Ba$_2$FeNbO$_6$ (No. 225), Ta$_{\mathrm{Nb}}$, sublattice concentration 1/4 / revPBE0 (remark: not the ground state) / calculated widest gap near the Fermi level 3.462 eV / calculated gap between filled and empty levels 3.462 eV / net spin moment of the cell 19.99 μB / largest spin moment on one atom 4.245 μB
ordered Zn$_{0.75}$Cd$_{0.25}$O$_2$ (No. 148) / MACE-MPA-0 (machine-learned potential) / bulk modulus 131 GPa